Within HSE06, Sc-vacancy-assisted migration of Sc-site In in cubic Sc<sub>2</sub>O<sub>3</sub> (Ia-3) (path: the lowest for long-range travel, charge -3) (remark: a rival form or path lies close; not checked against measurements) is found to have a migration volume (positive if pressure raises the barrier) of -0.2 Å^3, a dE_m/dε for in-plane biaxial strain, (001) plane (ε > 0 in tension, min. over orientations) of -67 meV/%, a maximum ∂E<sub>m</sub>/∂ε<sub>biax</sub> over orientations, (001) plane, tensile strain positive of 84 meV/%, a minimum strain derivative of the migration barrier over orientations, uniaxial stress along [110] (tensile strain positive) of -55 meV/% and a largest (most positive) strain coefficient of the migration energy among orientations, under uniaxial tension along [110] of 101 meV/%.
Within B3LYP-D4/C-PCM with 12 explicit outer waters, aqueous [Cd(C3H2O4)2(H2O)3]²⁻ (octahedral, singlet, ligand bound by 3 carboxyl O; ligand, in any protonation state: malonate) (remark: a structure keeps a stray imaginary mode) is found to have a mean length of the Cd–O bonds to the ligand's carboxyl donors of 2.288 Å, a mean cadmium–oxygen distance for inner-sphere water ligands of 2.369 Å, a number of solute–outer water hydrogen bonds with the solute as donor of 4 and a total number of HBs accepted from the outer solvating waters of 10.
CH3CH2I adsorbed on Mo(110) precovered with 1.1 PhMe per nm² (1.75 nm² cell) was studied in r²SCAN+rVV10//rev-vdW-DF2 (remark: the same calculation in rev-vdW-DF2 missed its lab check on clean surfaces; the clean surface's cell may differ in width), where its coverage-induced change in adsorption energy from the clean surface (positive if weaker) equals 0.12 eV.
gaseous Pt(CO)3(py)⁻ (doublet, in loosely held pieces, anion of: tricarbonyl(pyridine)platinum) was studied in ωB97X-D3(BJ), where its minimum Pt-C distance equals 1.903 Å and its Pt-N internuclear distance equals 6.975 Å.
The O atom (of those within 4 Å) whose 1s level changes most at an O vacancy holding one H (charge -1; with two electrons trapped on metals) in amorphous ternary oxide containing indium and gallium in a mole ratio of 3 to 1 was studied in LAK on r²SCAN geometries (remark: such values missed their lab check; a learned potential made the glass; most sites may ionize in a larger cell; some sites aren't minima in HSE06; some sites include a lasting rearrangement of the glass; most sites are probably less stable than at charge +1), where its 18-site mean of the magnitude of C_Q = eQV_zz/h for O-17 equals 3.50 MHz, its 18-site minimum of the magnitude of C_Q = eQV_zz/h for O-17 equals 1.59 MHz, its ¹⁷O NMR quadrupolar coupling magnitude abs(C_Q), highest of 18 sites equals 5.73 MHz, its 1σ spread in the magnitude of C_Q(¹⁷O) across 18 sites equals 1.32 MHz, its 5-site mean of the magnitude of C_Q = eQV_zz/h for O-17 bound to 2 In and 1 Ga equals 4.44 MHz and its mean magnitude of the nuclear quadrupole coupling constant C_Q of ¹⁷O over the 7 sites bonded to 3 In equals 3.81 MHz.
Within HSE06 on r²SCAN+rVV10 geometries, a bilayer of GaSe-type Ga2SSe (S-Ga-Ga-Se from the bottom) on ZrS2 in AbC AccA stacking (sites lettered from the bottom, anions in capitals, strained to a common lattice) (remark: not checked against measurements) is found to have a valence band edge E<sub>v</sub> relative to the upper vacuum level (at fractional position 0.17 along the line from Γ to K) of -6.343 eV, a layer-resolved VBM weight (layer 1, numbered bottom to top) of 10 %, a layer-resolved VBM weight (layer 2, numbered bottom to top) of 90 %, a conduction band minimum at M relative to the top vacuum level of -4.906 eV, a share of the CBM partial charge density in layer 1 from the bottom of 99 % and a share of the CBM partial charge density in layer 2 from the bottom of 1 %.
An O atom (bonded to 2 In and 1 Ga; 3.00 Å from the defect) at interstitial H (charge +1; as a hydroxyl; nearest metals Ga at 2.5 Å, In at 2.6 Å, In at 2.6 Å, In at 2.8 Å and Zn at 3.2 Å) in amorphous In-Ga-Zn oxide (In:Ga:Zn = 2:3:1) was studied in r2SCAN (remark: such values missed their lab check; a learned potential made the glass; includes a lasting rearrangement of the glass), where its C_Q(¹⁷O) equals 4.60 MHz and its quadrupolar asymmetry parameter η<sub>Q</sub> equals 0.51.
H at an interstitial site next to Mg at the Hf position (H<sub>i</sub>–Mg<sub>Hf</sub>) in m-HfO<sub>2</sub> (net spin 0 μB at charge +1 and 1 μB at charge 0) was studied in HSE06 (remark: one charge is never the lowest (negative U); one vibration describes it poorly; such values missed their lab check), where its effective vibrational energy ħΩ of the charge +1 state along the +1/0 configuration coordinate equals 78 meV and its effective vibrational energy ħΩ of the charge 0 state along the +1/0 configuration coordinate equals 29 meV.